Computed values

Compound	Space group	Method	Electron MFP at 300 K [nm]
Zr3HfN4	R-3m	phonons alone in PBEsol, at 300 K	6.1